DFT results

| crystal | system | theory | remark | thermodynamic energy threshold E$_{thr}$ at 0 K [eV] |
|---|---|---|---|---|
| the gas-phase dissociative electron attachment e⁻ + LaCl3(PH3) → LaCl3⁻ + PH3 | - | B2GP-PLYP-D3(BJ)//ωB97X-D3(BJ) | not checked against measurements | -0.66 |
| gas-phase dissociative ionization e⁻ + GaMeBr2 → GaBr2⁺ + CH3 + 2 e⁻ | - | ωB97M-V//ωB97X-D3(BJ) | not checked against measurements | 10.93 |
| gas-phase ion-pair formation e⁻ + BMeI2 → BMeI⁺ + I⁻ + e⁻ | - | PBE0-D3(BJ)//ωB97X-D3(BJ) | not checked against measurements | 7.12 |
| the gas-phase dissociative electron attachment e⁻ + SFBr → SBr + F⁻ | - | PBE0-D3(BJ)//ωB97X-D3(BJ) | not checked against measurements | 0.13 |
| gas-phase dissociative ionization e⁻ + AlMeBr2 → AlBr2⁺ + CH3 + 2 e⁻ | - | PBE0-D3(BJ)//ωB97X-D3(BJ) | not checked against measurements | 11.01 |
| dissociative electron ionisation of an isolated SnCl$_2$(AsH$_3$) molecule into SnCl$_2$⁺, neutral AsH$_3$ and 2 outgoing electrons | - | r²SCAN-D4//ωB97X-D3(BJ) | not checked against measurements | 10.18 |
| gas-phase dissociative electron attachment e⁻ + nPrNH2 → NH2CH2CH2 + CH3⁻ | parent molecule: propylamine | CCSD(T)//ωB97X-D3(BJ) | not checked against measurements | 3.72 |
| gas-phase dissociative ionization e⁻ + AlH(NMe2) → Al(NMe2)⁺ + H + 2 e⁻ | - | ωB97M-V//ωB97X-D3(BJ) | not checked against measurements | 9.32 |
| gas-phase negative ion formation via e⁻ + GaH$_2$I → GaHI⁻ + H | - | r²SCAN-D4//ωB97X-D3(BJ) | not checked against measurements | 1.07 |
| gas-phase dissociative electron attachment e⁻ + MoOCl(OiPr) → MoOCl⁻ + OiPr | - | r²SCAN-D4//ωB97X-D3(BJ) | not checked against measurements; a ground state's spin is unsure | 2.87 |
| gas-phase dissociative electron attachment e⁻ + Al(vinyl)Cl2 → Al(vinyl)Cl⁻ + Cl | - | PBE0-D3(BJ)//ωB97X-D3(BJ) | not checked against measurements | 3.43 |
| electron attachment to an isolated Ni(NH$_2$)$_2$ molecule with dissociation into neutral Ni(NH$_2$) and the NH$_2$⁻ anion | - | ωB97M-V//ωB97X-D3(BJ) | not checked against measurements | 2.62 |
| Br⁻ formation via the gas-phase ion-pair process ZnBr + e → Br⁻ + Zn⁺ + e | - | PBE0-D3(BJ)//ωB97X-D3(BJ) | not checked against measurements | 7.79 |
| polar dissociation of an isolated CuCl(NH$_2$) molecule to Cu(NH$_2$)⁺ and Cl⁻ by electron impact | - | ωB97M-V//ωB97X-D3(BJ) | not checked against measurements; the double hybrid and the other functionals disagree | 7.79 |
| In(OH$_2$)⁺ + Cl + 2e⁻ channel in electron ionization of gaseous InCl(OH$_2$) | - | CCSD(T)//ωB97X-D3(BJ) | not checked against measurements | 9.61 |
| gas-phase reaction e + Mo(CO)₃(PH₃) → PH₃⁺ + Mo(CO)₃ + 2e | - | B2GP-PLYP-D3(BJ)//ωB97X-D3(BJ) | not checked against measurements | 11.12 |
| gas-phase dissociative electron attachment e⁻ + HfCl(NMe2)3 → HfCl(NMe2)2⁻ + NMe2 | - | B2GP-PLYP-D3(BJ)//ωB97X-D3(BJ) | not checked against measurements | 3.82 |
| polar dissociation of an isolated TiOBr molecule to TiBr⁺ and O⁻ by electron impact | - | CCSD(T)//ωB97X-D3(BJ) | not checked against measurements; some of this molecule's thresholds have a large triples correction | 12.85 |
| the gas-phase dissociative electron attachment e⁻ + MgEtCl → MgEt + Cl⁻ | - | B2GP-PLYP-D3(BJ)//ωB97X-D3(BJ) | not checked against measurements | 1.30 |
| gas-phase dissociative ionization e⁻ + TiMe3 → TiMe2 + CH3⁺ + 2 e⁻ | - | ωB97M-V//ωB97X-D3(BJ) | not checked against measurements | 12.46 |
| polar dissociation of an isolated GeBrI$_3$ molecule to GeBrI$_2$⁺ and I⁻ by electron impact | - | PBE0-D3(BJ)//ωB97X-D3(BJ) | not checked against measurements | 7.13 |
| polar dissociation of an isolated SnF$_2$Br molecule to SnFBr⁺ and F⁻ by electron impact | - | r²SCAN-D4//ωB97X-D3(BJ) | not checked against measurements | 9.71 |
| gas-phase electron-impact dissociative ionization IrF$_2$Cl$_2$ + e⁻ → Cl⁺ + IrF$_2$Cl + 2e⁻ | - | r²SCAN-D4//ωB97X-D3(BJ) | not checked against measurements | 16.05 |
| TiHCl$_2$⁺ + H + 2e⁻ channel in electron ionization of gaseous TiH$_2$Cl$_2$ | - | B2GP-PLYP-D3(BJ)//ωB97X-D3(BJ) | not checked against measurements; a ground state's spin is unsure | 10.78 |
| gas-phase dissociative electron attachment e⁻ + InH(NMe2) → In(NMe2) + H⁻ | - | ωB97M-V//ωB97X-D3(BJ) | not checked against measurements | 0.34 |
| the gas-phase dissociative electron attachment e⁻ + PHBr2 → PHBr + Br⁻ | - | r²SCAN-D4//ωB97X-D3(BJ) | not checked against measurements | -0.66 |
| gas-phase dissociative electron attachment e⁻ + HfCl4(NCMe) → HfCl4⁻ + MeCN | NCMe: acetonitrile | B2GP-PLYP-D3(BJ)//ωB97X-D3(BJ) | not checked against measurements | -0.27 |
| gas-phase dissociative ionization e⁻ + Rh(MeCp)2 → Rh(MeCp) + MeCp⁺ + 2 e⁻ | - | B2GP-PLYP-D3(BJ)//ωB97X-D3(BJ) | not checked against measurements; a ground state's spin is unsure | 12.09 |
| gas-phase dissociative electron attachment e⁻ + CoCp(CO)(PH3) → CoCp(CO)⁻ + PH3 | - | r²SCAN-D4//ωB97X-D3(BJ) | not checked against measurements; the double hybrid and the other functionals disagree | 0.23 |
| the gas-phase ion-pair formation e⁻ + SiMe3(iPr) → SiMe3⁻ + iPr⁺ + e⁻ | - | CCSD(T)//ωB97X-D3(BJ) | not checked against measurements | 10.15 |
| gas-phase dissociative ionization e⁻ + GeCl3(OPh) → GeCl3 + OPh⁺ + 2 e⁻ | - | PBE0-D3(BJ)//ωB97X-D3(BJ) | not checked against measurements | 11.38 |
| gas-phase dissociative ionization e⁻ + MoMe(CO)2 → Mo(CO)2⁺ + CH3 + 2 e⁻ | - | B2GP-PLYP-D3(BJ)//ωB97X-D3(BJ) | not checked against measurements | 9.69 |